Relaxed structures from a DFT study of the reaction HCOOH* → HCOO* + H* on Mo(110) precovered with 4.5 N(CH3)2 per nm²

They can include metastable forms and reference structures, such as a clean host or a free molecule. Learned potentials proposed many of the starting structures, and made any amorphous part.

A slab (C10H30Mo64N5), relaxed in rev-vdW-DF2 with the first 32 atoms held:
109
Lattice="10.9074 0 0 -3.6358 10.2836 0 0 0 25" pbc="T T F"
Mo 0 0 6
Mo 2.727 0 6
Mo 5.454 0 6
Mo 8.181 0 6
Mo -0.909 2.571 6
Mo 1.818 2.571 6
Mo 4.545 2.571 6
Mo 7.272 2.571 6
Mo -1.818 5.142 6
Mo 0.909 5.142 6
Mo 3.636 5.142 6
Mo 6.363 5.142 6
Mo -2.727 7.713 6
Mo 0 7.713 6
Mo 2.727 7.713 6
Mo 5.454 7.713 6
Mo 0.909 1.285 8.226
Mo 3.636 1.285 8.226
Mo 6.363 1.285 8.226
Mo 9.089 1.285 8.226
Mo 0 3.856 8.226
Mo 2.727 3.856 8.226
Mo 5.454 3.856 8.226
Mo 8.181 3.856 8.226
Mo -0.909 6.427 8.226
Mo 1.818 6.427 8.226
Mo 4.545 6.427 8.226
Mo 7.272 6.427 8.226
Mo -1.818 8.998 8.226
Mo 0.909 8.998 8.226
Mo 3.636 8.998 8.226
Mo 6.363 8.998 8.226
Mo 0.917 5.137 10.447
Mo 3.641 5.123 10.447
Mo 2.712 7.721 10.437
Mo 5.432 7.723 10.446
Mo 1.836 10.273 10.441
Mo 1.804 2.582 10.456
Mo 4.528 2.579 10.453
Mo 7.252 2.587 10.456
Mo 9.969 2.601 10.483
Mo -1.795 5.126 10.467
Mo 6.389 5.114 10.481
Mo -0.027 7.741 10.472
Mo 8.144 7.75 10.491
Mo -3.602 10.247 10.483
Mo -0.893 10.266 10.478
Mo 4.579 10.254 10.47
Mo 3.617 1.32 12.536
Mo 6.391 1.28 12.52
Mo 9.097 1.267 12.531
Mo -0.936 6.437 12.532
Mo 1.812 6.403 12.535
Mo 4.552 6.409 12.529
Mo 7.271 6.446 12.54
Mo 0.892 1.298 12.553
Mo 2.707 3.86 12.61
Mo 0.003 3.807 12.703
Mo 5.436 3.897 12.682
Mo 0.959 8.977 12.656
Mo 3.619 9.028 12.671
Mo 8.159 3.853 12.896
Mo -1.743 8.983 12.931
Mo 6.353 8.985 12.935
N 6.582 3.657 14.507
N -1.206 3.996 14.507
N 4.688 8.726 14.525
N -0.043 9.174 14.539
H 6.479 1.492 14.641
H 4.668 6.543 14.619
N -3.132 9.153 14.604
H 3.284 1.028 14.722
H -1.214 6.135 14.699
H 0.744 1.001 14.806
H 9.606 1.945 14.98
H 0.575 7.188 14.987
H 8.313 0.463 15.148
H 6.577 5.694 15.057
H 7.788 7.094 15.067
C 4.436 7.457 15.216
C 3.722 0.156 15.267
C 6.381 2.417 15.254
C -1.047 5.214 15.298
C 0.516 0.096 15.406
H 4.779 0.359 15.496
C 9.805 2.903 15.477
C 6.417 4.713 15.513
H 3.382 7.377 15.538
C 0.435 8.153 15.49
C 4.448 9.753 15.547
C 7.795 8.061 15.582
H 5.373 2.407 15.709
H -0.036 5.261 15.744
H 10.458 0.266 15.905
H -0.09 2.859 15.924
H 5.395 4.692 15.942
H 1.413 8.457 15.91
H 3.388 9.75 15.875
H 7.128 2.298 16.063
H -1.791 5.269 16.118
H 5.078 7.345 16.114
H 1.284 0.036 16.195
H 3.18 0.132 16.233
H -2.206 8.108 16.213
H 9.078 3.04 16.302
H 7.132 4.577 16.349
H -0.259 8.024 16.345
H 6.922 8.12 16.258
H 5.064 9.566 16.45
